gaseous IrOI, name: iodooxoiridium / PBE0-D3(BJ)//ωB97X-D3(BJ) (remark: not checked against measurements; a ground state's spin is unsure) / vertical ionization energy 9.27 eV / adiabatic ionization energy 9.16 eV / adiabatic electron affinity 2.70 eV
4H-silicon carbide, B_C center, in its lowest form at each charge / DFT-r2SCAN (remark: not checked against measurements) / relaxation volume (charge +1, Fermi level at the valence band top) 4.8 Å³ / relaxation volume (charge +1, Fermi level at the conduction band bottom) 5.1 Å³ / slope of the formation energy with tensile biaxial strain in the (001) plane (charge +1, Fermi level at the valence band top) -86 meV/% / slope of the formation energy with tensile strain under uniaxial stress along [100] (charge +1, Fermi level at the valence band top) -34 meV/%
hexagonal ruthenium (P6_3/mmc), under a constant hydrostatic pressure of 4 GPa, in shear on (0001) along [1-100], other stresses relaxed, stress and strain counted from the hydrostatic state / RPBE / true shear stress (at 17.5% shear strain) 9.12 GPa
gas-phase reaction TeH(iPr) → Te + C3H8 / ωB97M(2)//PBE0-D3(BJ) (remark: not checked against measurements; the products need a change of spin) / activation enthalpy at 298 K (one step) 156.0 kJ/mol
Ti(OH)4(H2O)2 + C3H7NO3 = Ti(C3H6NO3)(OH)3(H2O) + 2 H2O (aqueous), ligand, in any protonation state: L-serinate / r2SCAN-D4/SMD//B3LYP-D4 with no outer waters (remark: not checked against measurements, and ωB97M-V/SMD's mean absolute error on binding constants is 8.1 log units) / log10 of the equilibrium constant at 25 °C 7.5
ferroelectric o-phase (Pca21) Hf0.5Zr0.5O2 (001) layer between two grounded Mo (110) contacts, 8 cation planes thick, ordered alloy, bcc Mo strained to fit the film, abrupt single-domain model, polarization counted from cubic fluorite, with 1/2 F added for each outermost cation at its top interface, polarized toward the top interface / RPBE on r2SCAN+rVV10 geometries (remark: not checked against measurements) / shift of the top interface's electron barrier from the stoichiometric interface's 0.33 eV
amorphous Ga-Zn oxide (Ga:Zn = 2:1), O atom (bonded to 2 Ga and 2 Zn at 1.91 to 2.07 Å), defect-free, quenched sample 2 / r2SCAN with semicore states (remark: such values missed their lab check; a learned potential made the glass; the sign means little, as η is near 1) / quadrupole coupling C_Q of ¹⁷O 2.59 MHz
baddeleyite-type hafnium oxide, F_i center, in its lowest form at each charge / DFT-r2SCAN (remark: not checked against measurements) / relaxation volume (charge -1, Fermi level at the valence band top) 4.2 Å³ / relaxation volume (charge -1, Fermi level at the conduction band bottom) 3.3 Å³ / slope of the formation energy with tensile biaxial strain in the (001) plane (charge -1, Fermi level at the valence band top) -2 meV/% / slope of the formation energy with tensile strain under uniaxial stress along [100] (charge -1, Fermi level at the valence band top) -22 meV/%